compound	space group	system	observed	method	result
orthorhombic B2 C1 Re2 Th1	Immm, No. 71	nonmagnetic calculation	-	r2SCAN meta-GGA	density ρ 13.40 g/cm³; cohesive energy per atom 7.17 eV per atom; D(E_F) 0.326 per eV per atom
orthorhombic F1 O7 Ta3	Amm2, No. 38	-	-	r2SCAN+rVV10	density ρ 7.16 g/cm³; ΔE vs. competing phases 96 meV/atom; cohesive energy per atom 7.27 eV per atom
monoclinic Al2 Ca1 O4	P21, No. 4	-	Al2 Ca1 O4 (P21/c): density 2.98 g/cm³ (printed as relative density)	r2SCAN meta-GGA	density ρ 2.94 g/cm³; ΔE vs. competing phases 14 meV/atom; cohesive energy per atom 6.26 eV per atom
orthorhombic Cu1 Ge2 La1	Cmcm, No. 63	-	-	r2SCAN meta-GGA	density ρ 7.17 g/cm³; ΔE vs. competing phases -16 meV/atom; cohesive energy per atom 4.57 eV per atom; D(E_F) 0.27 per eV per atom